With optB88-vdW//rev-vdW-DF2, we obtain for the reaction WOBr3* → WOBr2* + Br* on W(110) (remark: this method puts whole depositions too far uphill; a bond is so stretched that an adsorbate may be little more than its pieces) a reaction energy (each species adsorbed separately) of -0.35 eV.